Simulation summary

Crystal; Symmetry; System; Functional; Remark; Energy relative to the P-6m2 order [meV/atom]
orthorhombic La₂S₂HF; Pmmn, No. 59; -; AM05; doubtful: it includes the strain energy of another functional's geometry; -4.470
orthorhombic Li₂Ba₂AsBi; Pmma, No. 51; -; PBEsol; -; 2.112
hexagonal Bi₂KRbCs₄; P6̄, No. 174; -; r2SCAN; -; -1.109
hexagonal Cu₆GdLaCa; P6/mmm, No. 191; -; HSE06; doubtful: it includes the strain energy of another functional's geometry; 0.201
hexagonal BiIn₂Ni₃; P6/mmm, No. 191; ordered, space group P6/mmm, 67% unlike pairs; MACE-MPA-0 (machine-learned potential); doubtful: a label or description may not fit the structure that was computed; -3.044